Simulation summary

A gain peak (mostly the O-H stretch of OH bonded to Si) in the infrared difference spectrum (after less before, reacting groups only, field normal to the surface, 20 cm-1 line width) of the step O-HfCl3* + H2O2 → O-HfCl2(OOH)* + HCl (earlier: HfCl4 binds at O-H and loses Cl as HCl) on α-cristobalite SiO2(101) surface with 4.9 single silanol groups per nm² (1.6 nm² cell) was studied in r2SCAN+rVV10 (remark: such values missed their lab check in r2SCAN+rVV10; the product may have lower forms), where its harmonic wavenumber equals 3806 cm-1.
Within r2SCAN+rVV10, the band of the rock of CH3 bonded to N (mixed with the antisymmetric Hf-N stretch of N bonded to two C and Hf; the 4th highest in wavenumber of 4 such; 3 modes per cell) at the reacting site after the step C-H* + Hf(NMe2)4 → C-Hf(NMe2)3* + HNMe2 on diamond C(111):H surface (one H per top-layer C) (0.9 nm² cell) (remark: the product may have lower forms) is found to have a harmonic wavenumber (intensity-weighted mean) of 536 cm-1 and a harmonic wavenumber with D in place of H of 470 cm-1.
Within RPBE at r2SCAN's lattice, Be(Ga)-Ca(Ga) in beta-Ga2O3 in C2/m (charge 0, at a 6-fold site of Ga and a 4-fold site of Ga, C1 symmetry, local vibrational mode: the 2nd highest of 2, shared by the defect's O and Be) (remark: its lab check passed, but had no case like this) is found to have a harmonic wavenumber of 873 cm-1.
Within DFT-r2SCAN, B(Ga)-Sc(Ga) in hexagonal GaN (charge 0, Cs symmetry, local vibrational mode: the 2nd highest of 6) (remark: may lie within the host's longitudinal optical band) is found to have a harmonic wavenumber of 772 cm-1, a harmonic wavenumber (¹⁰B in place of ¹¹B at the defect's B) of 789 cm-1 and a harmonic wavenumber (¹⁵N in place of ¹⁴N at an N 1.61 Å from the defect's B) of 768 cm-1.
Within r2SCAN+rVV10, the band of the rock of CH3 bonded to Si (the highest in wavenumber of 3 such; 3 modes per cell) at the reacting site after the step O-H* + SiMe3(NMe2) → O-SiMe3* + HNMe2 on hydroxylated (001) face of monoclinic-phase ZrO2 with bridge-bonded OH at an areal density of 7.5 nm⁻² (1.1 nm² cell) (remark: such values missed their lab check in r2SCAN+rVV10; the product may have lower forms) is found to have a harmonic wavenumber (intensity-weighted mean) of 853 cm-1 and a harmonic wavenumber with D in place of H of 729 cm-1.
Ge(In)-Si(In) in c-In2O3 (charge +2, C1 symmetry, local vibrational mode: the highest of 5 found about its light atoms, mainly a stretch of O-Si) was studied in RPBE at r2SCAN's lattice (remark: its lab check passed, but had no case like this), where its harmonic wavenumber equals 780 cm-1.
Within r2SCAN+rVV10, the band of the rock of CH3 bonded to C (mixed with the twist of CH2 bonded to C and three Mo; the lower in wavenumber of 2 such; one mode per cell) at the reacting site before the step Et* + H* → C2H6 (earlier: C2H6 dissociates at a bond to H) on Mo(110) (clean) (1.1 nm² cell) (remark: such values missed their lab check in r2SCAN+rVV10) is found to have a harmonic wavenumber of 947 cm-1 and a harmonic wavenumber with D in place of H of 700 cm-1.
Within r2SCAN+rVV10, the band of the O-H stretch of hydrogen-bonded OH bonded to two Al (one mode per cell) at the reacting site after the step Ru(dmbd)(CO)3 → Ru(dmbd)(CO)2* + CO (dmbd = 2,3-dimethylbutadiene) on hydroxylated α-Al2O3(0001), with 15.3 bridging OH per nm² (1.4 nm² cell) (remark: such values missed their lab check in r2SCAN+rVV10; the product may have lower forms) is found to have a harmonic wavenumber of 3668 cm-1 and a harmonic wavenumber with D in place of H of 2671 cm-1.
A loss peak (mostly the symmetric N-H stretch of NH2 bonded to Hf) in the infrared difference spectrum (after less before, reacting groups only, field normal to the surface, 20 cm-1 line width) of the step N-H* + N-Hf(NH2)3* → (N)2Hf(NH2)2* + NH3 (earlier: HfCl4 binds at N-H and loses Cl as HCl, then NH3 replaces the grafted group's Cl with NH2, releasing HCl (three times)) on saturated AlN(10-10) with one Al–NH2 bond per topmost Al and one N–H bond per topmost N (0.9 nm² cell) was studied in r2SCAN+rVV10 (remark: the product may have lower forms), where its harmonic wavenumber equals 3492 cm-1.
Within r2SCAN+rVV10, the band of the rock of SiH2 bonded to two O (mixed with the skeletal bend at SiH2 bonded to two O; one mode per cell) at the reacting site after the step O-SiH2(NEt2)* + H2O → O-SiH2(OH)* + HNEt2 (earlier: SiH2(NEt2)2 binds at O-H and loses NEt2 as HNEt2) on amorphous InGaZnO4 surface model (OH coverage = 6.9 nm⁻²) (1.2 nm² cell) (remark: such values missed their lab check in r2SCAN+rVV10; one small patch, and a learned potential made the glass; the product may have lower forms) is found to have a harmonic wavenumber of 739 cm-1 and a harmonic wavenumber with D in place of H of 610 cm-1.
Be(Ga)-N(As) in cubic GaAs (charge -1, C3v symmetry, local vibrational mode: the 2nd highest of 4, shared by the defect's N and Be, 2-fold degenerate) was studied in RPBE at r2SCAN's lattice, where its harmonic wavenumber (64-site cell, one k-point) equals 473 cm-1.
Within RPBE at r2SCAN's lattice, Zn(Cu)-H(i) in Cu2O in Pn-3m (charge 0, C1 but nearly Cs symmetry, local vibrational mode: the 3rd highest of 3, in a phonon gap) (remark: its lab check passed, but had no case like this; the structure may be metastable in r2SCAN; may lie within the host's longitudinal optical band) is found to have a harmonic wavenumber of 368 cm-1.
Within HSE06 at r2SCAN's lattice, Al on Zn's site next to Sn on Zn's site in wurtzite ZnO in P63mc (charge +1, Cs symmetry, local vibrational mode: the highest of 7, mainly a stretch of O-Al) (remark: its lab check passed, but had no case like this; the structure may be metastable in r2SCAN) is found to have a harmonic wavenumber of 748 cm-1.
Within rev-vdW-DF2, the band of the scissor of NH2 bonded to Hf and Si (mixed with the scissor of NH2 bonded to Hf; 3 modes per cell) at the reacting site after the step N-HfCl2(NH2)* + NH3 → N-HfCl(NH2)2* + HCl (earlier: HfCl4 binds at N-H and loses Cl as HCl, then NH3 replaces the grafted group's Cl with NH2, releasing HCl) on β-Si3N4(0001) surface terminated with 6.0 NH2 and 6.0 NH per nm² (1.5 nm² cell) (remark: such values missed their lab check in r2SCAN+rVV10; the product may have lower forms) is found to have a harmonic wavenumber (intensity-weighted mean) of 1526 cm-1.
Within DFT-r2SCAN, Al(La)-Zr(La) in hexagonal La2O3 (charge +1, C1 but nearly Cs symmetry, local vibrational mode: the 3rd highest of 4 found about its light atoms) (remark: its lab check passed, but had no case like this) is found to have a harmonic wavenumber of 651 cm-1 and a harmonic wavenumber (¹⁸O in place of ¹⁶O at an O 1.81 Å from the defect's Al) of 643 cm-1.
The band of the C-C stretch of CH bonded to two C and Ru (mixed with the bend of CH bonded to two C and Ru; C-C stretch of CH2 bonded to two C; the highest in wavenumber of 4 such; one mode per cell) at the reacting site after the step Ru(EtCp)2 → C14H17Ru* + H* (Ru(EtCp)2 dissociates at a C-H bond of an ethyl's CH3) on Ir(111)-(2×2)-O (fcc hollow, 1/4 ML) (1.0 nm² cell) was studied in DFT-PBEsol (remark: such values missed their lab check in r2SCAN+rVV10; the product may have lower forms), where its harmonic wavenumber equals 1463 cm-1.
Within RPBE at r2SCAN's lattice, Zr on Hf's site next to interstitial O in HfO2 in Pca21 (charge 0, at a 3-fold site of O, C1 symmetry, local vibrational mode: the only one, mainly a stretch of O-O) (remark: its lab check passed, but had no case like this) is found to have a harmonic wavenumber of 911 cm-1.
Within HSE06 at r2SCAN's lattice, Cl(Te)-In(Cd) in zincblende CdTe (charge 0, C3v symmetry, local vibrational mode: the only one, 2-fold degenerate) (remark: may lie within the host's longitudinal optical band) is found to have a harmonic wavenumber (64-site cell, one k-point) of 160 cm-1.
Within rev-vdW-DF2, the band of the C-H stretch of CH bonded to two C and two Ta (4 modes per cell) at the reacting site after the step RuCp2 → Ru(C5H5)* + C5H5* on Ta(110) (clean) (1.2 nm² cell) (remark: such values missed their lab check in r2SCAN+rVV10; the product may have lower forms) is found to have a harmonic wavenumber (intensity-weighted mean) of 2984 cm-1.
The band of the Si-Si stretch of SiH bonded to two Cl and Si (mixed with the motion of the slab's own bonds; symmetric Si-Cl stretch of Cl bonded to Si; one mode per cell) at the reacting site after the step SiHCl3(g) → SiHCl2* + Cl* (at two neighbouring top atoms (bare Si and bare Si)) on otherwise H-passivated (111) surface of Si (1.2 nm² cell) was studied in rev-vdW-DF2 (remark: the product may have lower forms; less sure, as it couples to atoms that were held), where its harmonic wavenumber equals 415 cm-1.
Within rev-vdW-DF2, the band of the rock of CH2 bonded to C and N (mixed with the rock of CH3 bonded to C; one mode per cell) at the reacting site after the step Ge-H* + Hf(NEtMe)4 → Ge-NEtMe* + HfH(NEtMe)3 on Ge(100)-(2×1), with one H on each dimer atom (1.3 nm² cell) (remark: the product may have lower forms) is found to have a harmonic wavenumber of 778 cm-1.
B on C's site next to B on Si's site in 4H-SiC in P63mc (4H polytype, charge -1, Cs symmetry, local vibrational mode: the only one, mainly a stretch of C-B, in a phonon gap) was studied in RPBE at r2SCAN's lattice (remark: its lab check passed, but had no case like this), where its harmonic wavenumber equals 713 cm-1.
Within RPBE at r2SCAN's lattice, Vac(Zr)-H(i) in zircon (ZrSiO4) (charge -1, C1 symmetry, local vibrational mode: the 2nd highest of 3, mainly a stretch of Si-O, in a phonon gap) (remark: its lab check passed, but had no case like this) is found to have a harmonic wavenumber of 752 cm-1.
Within DFT-r2SCAN, Vac(Ca)-H(i) in α-CaF2 (charge -1, C2v symmetry, local vibrational mode: the 3rd highest of 4, a bend or wag of H across its bonds to F and F) is found to have a harmonic wavenumber of 1198 cm-1, a harmonic wavenumber (72-site cell, one k-point) of 1198 cm-1 and a harmonic wavenumber (D in place of the defect's H) of 863 cm-1.
Within DFT-r2SCAN, the B(Mg) defect in rocksalt MgO (charge 0, C3v symmetry, local vibrational mode: the 2nd highest of 2, 2-fold degenerate) (remark: its lab check passed, but had no case like this) is found to have a harmonic wavenumber of 762 cm-1, a harmonic wavenumber (from the fewer displacements used to compare functionals) of 764 cm-1 and a harmonic wavenumber (¹⁰B in place of ¹¹B at the defect's B) of 783 cm-1.
Within DFT-PBEsol, the band of the antisymmetric deformation of CH3 bonded to Al (mixed with the antisymmetric deformation of CH3 bonded to Si; 2 modes per cell) at the reacting site after the step SiMe3* → SiMe2* + Me* (earlier: SiMe3(NMe2) dissociates at its bond to NMe2) on Al(111) (clean) (1.1 nm² cell) (remark: such values missed their lab check in r2SCAN+rVV10; the product may have lower forms) is found to have a harmonic wavenumber (intensity-weighted mean) of 1362 cm-1.
Within PBEsol at r2SCAN's lattice, N on O's site next to interstitial H in rutile GeO2 in P42/mnm (charge +1, Cs symmetry, local vibrational mode: the 3rd highest of 3, a bend or wag of H across its bond to O) is found to have a harmonic wavenumber of 934 cm-1.
Within RPBE at r2SCAN's lattice, Al on Zn's site next to interstitial H in zinc-blende ZnSe in F-43m (charge 0, C3v symmetry, local vibrational mode: the 2nd highest of 3, a bend or wag of H across its bond to Al, 2-fold degenerate) is found to have a harmonic wavenumber (64-site cell, one k-point) of 786 cm-1.
Ga(Si)-P(Ge) in zincblende Si0.5Ge0.5 (an ordered alloy, charge 0, C3v symmetry, local vibrational mode: the highest of 4, 2-fold degenerate) was studied in DFT-r2SCAN, where its harmonic wavenumber equals 428 cm-1 and its harmonic wavenumber (64-site cell, one k-point) equals 432 cm-1.
Within PBEsol at r2SCAN's lattice, O on P's site next to a vacancy of Ga in zinc-blende GaP in F-43m (charge -2, C3v symmetry, local vibrational mode: the highest of 2, 2-fold degenerate) (remark: the cell may be too small) is found to have a harmonic wavenumber (64-site cell, one k-point) of 425 cm-1.
Within DFT-r2SCAN, Cl(Se)-O(Se) in 2H-WSe2 (2H polytype, at the measured lattice, charge +1, C3v symmetry, local vibrational mode: the 2nd highest of 4, 2-fold degenerate) is found to have a harmonic wavenumber of 506 cm-1 and a harmonic wavenumber (¹⁸O in place of ¹⁶O at the defect's O) of 478 cm-1.
Within HSE06 at r2SCAN's lattice, P on In's site next to P on In's site in zinc-blende InP in F-43m (charge 0, C1 symmetry, local vibrational mode: the 2nd highest of 15 found about its light atoms) (remark: further local modes may be missing) is found to have a harmonic wavenumber (64-site cell, one k-point) of 413 cm-1.